Computed values

* free-standing (101) slab of tetragonal (P42/nmc) HfO$_{2}$ with 6 cation layers, indexed on a 3.6 × 3.6 × 5.2 Å cell, with 2 H2O taken up on each face, doped with 2 La for Hf and 1 O vacancy per 45 Å² cell, dopants in the outermost cation layer at the face with the lower vacuum level before doping: r²SCAN+rVV10 (remark: not checked against measurements; includes the doped film's leaving its phase; includes a lasting rearrangement of the host) average effective coordination number of La 6.95, mean La bond distance 2.476 Å, average Bader charge of La 2.19 e, smallest lanthanum–lanthanum spacing 3.48 Å, minimum distance r$_{min}$ from La to the O vacancy site 3.91 Å, mean bond-vector change far from the dopant atoms 0.20 Å